At the SevenNet-l3i5 (machine-learned potential) level, monoclinic Pb3Hg3S2Se4 [Cm, No. 8] shows a bulk modulus of 25 GPa. According to AM05, Ti4Mn2Ir4NiPtAl4 [I-42m] has a density of states within about 0.4 eV of the Fermi level of 0.372 states/eV per atom.